Simulation summary

## the gas-phase oxidative addition Co(CH2CHCH2)(CO)2 + CH3OH → CoH(CH2CHCH2)(CH3O)(CO)2
PBE0-D3(BJ)//ωB97X-D3(BJ) results
remark: the same calculation in ωB97M-V missed its lab check on transition metals' reaction enthalpies; a species has a lower, rearranged form; the path may end in a higher isomer of the product
298 K reaction enthalpy: 73.3 kJ/mol

## low-density a-InGaZnO4 model with ρ = 5.24 g·cm⁻³, In atom (neighbours O at 2.05, 2.14 and 2.16 Å; H at 1.91 Å; nearest metal Zn at 2.81 Å; 1.48 Å from the defect) at an O vacancy holding one H (charge 0; as H on metal; the missing O was bonded to 1 In, 1 Ga and 1 Zn; nearest metals In at 1.5 Å, Ga at 1.8 Å, Zn at 2.2 Å, Zn at 3.4 Å and Zn at 3.5 Å)
r2SCAN results
remark: not checked against measurements; a learned potential made the glass; this method's Ga and In couplings were 30 to 70% too small in two measured radicals; the isotropic part lacks core polarization; this form is never the stable one in HSE06
¹¹⁵In hyperfine tensor average (Axx + Ayy + Azz)/3: 737 MHz
weakest principal hyperfine coupling to the indium-115 nucleus: 678 MHz
principal hyperfine parameter Aii of ¹¹⁵In (second largest in magnitude): 693 MHz
principal value of A(¹¹⁵In) with the largest magnitude: 841 MHz

## monoclinic HfO2 (P21/c), N on O's site next to Sn on Hf's site, charge 0, spin 1/2, on the O site with 3 Hf at a mean 2.08 Å, about C1 symmetry, nucleus: Hf with 6 O at 2.03 to 2.23 Å and 1 N at 2.16 Å, 2.16 Å from the atom with the most spin
PBEsol on HSE06 geometries results
remark: this charge is never the stable one; the isotropic part lacks core polarization
¹⁷⁷Hf isotropic hyperfine parameter a_iso: -20.9 MHz
dipolar ¹⁷⁷Hf hyperfine coupling constant T (A∥ = a_iso + 2T): -0.74 MHz

## vacancy-compensated Sr-doped ZrO2 in the antipolar Pbca structure, 6.25% Sr on cation sites, 3.12% V_O on O sites, clamped to the polar phase's (001) plane at +2% biaxial strain, in its own lowest orientation, one quasi-random Zr30Sr2O62 cell
HSE06 on r2SCAN+rVV10 geometries results
remark: not checked against measurements
computed bandgap energy (counting any defect levels): 5.35 eV

## β-Si3N4 (P63/m), Ge on Si's site next to Ge on Si's site, net spin 0 μB at charge 0 and 1 μB at charge -1
r2SCAN + one-dimensional multiphonon theory with HSE06 coupling results
remark: one charge is never the lowest (negative U); the pair isn't bound at some charges; from an extrapolated curve; such values missed their lab check badly, and real capture can be far faster
direct multiphonon-emission cross section for conduction-band electron capture at 300 K, q = 0: 3.6e-18 cm²

## non-crystalline SiOₓ of composition x = 1.75 (Si40O70 cell), reaction Si-Si + HCl → Si-Cl + H-Si of one molecule with one Si-Si bond, at one 2.35 Å bond picked for a low transition state, with the attacked Si bonded to 3 O and 1 Si, and the leaving Si to 3 O and 1 Si at angles of 102°, 103° and 132° to the bond
PBE0-D3(BJ) on r2SCAN+rVV10 geometries results
remark: the same calculation in r2SCAN+rVV10 missed its lab check on reaction energies; the glass is a bond-switching model
overall reaction energy from the free gas molecule and guest-free glass to the product (negative if downhill): 0.21 eV

## monoclinic Ga2O3, lithium–zinc defect pair (Li_{i}–Zn_{Ga}), charge +2, spin 1, on the Ga site with 4 O at a mean 1.84 Å, about Cs symmetry, nucleus: O with 3 Ga at 1.86 to 1.99 Å, 2.43 Å from the atom with the most spin, mean of 2 alike
HSE06 results
a_iso(¹⁷O): -22.3 MHz
anisotropic part b of the ¹⁷O hyperfine interaction (A∥ = a_iso + 2b): -15.0 MHz
oxygen-17 quadrupole coupling constant (QCC): 2.51 MHz
ηQ: 0.04
spin-up minus spin-down electron count in the atom's Voronoi cell: 0.172 electrons
s-orbital spin population in the atom's PAW sphere: 0.006 electrons

## reaction Ni(CH2CHCH2)(Cp)* → Ni(CH2CCH2)(Cp)* + H* on Ni-terminated δ-Ni2Si(100) (axes b < a < c) precovered with 7.6 H per nm², 1.05 nm² cell
RPBE//rev-vdW-DF2 results
remark: the surface itself rearranges; the layer rearranges into a higher form than its reference, and a lower one may exist; only an estimate, as no saddle converged
transition-state energy referenced to the vapor-phase reactant: 1.31 eV